Calculated properties

We ran DFT (LDA) on lithium aluminum tetrabromide (No. 63) and found that its energy of formation is -1.25 eV/atom.
We ran DFT (r2SCAN) on tetragonal Na$_{2}$BaZrS$_{4}$ (I-42d, No. 122) and found that its energy of formation is -1.83 eV/atom.
When monoclinic Li$_{2}$GeS$_{2}$ (P2$_{1}$/m, No. 11) is calculated with DFT (r2SCAN), the energy of formation is -1.05 eV/atom.
We ran HSE06+D3 on MoSe2 (P63/mmc) and found that its energy of formation is -0.75 eV/atom. In experiments on MoSe2 (P63/mmc), the formation enthalpy is -234.4 kJ/mol (298 K, fluorine combustion calorimetry).